amorphous InGaZnO4, O atom (bonded to 1 In, 1 Ga and 1 Zn; to 1 In, 2 Ga and 1 Zn without the defect; 2.74 Å from the defect) at an O vacancy (charge +2; the missing O was bonded to 1 Ga and 2 Zn; nearest metals Zn at 2.0 Å, Zn at 2.0 Å, Ga at 2.6 Å, Ga at 2.9 Å and In at 3.7 Å)
functional: HSE06 on r2SCAN geometries
remark: such values missed their lab check; a learned potential made the glass; includes a lasting rearrangement of the glass
oxygen-17 quadrupolar coupling C_Q: 4.36 MHz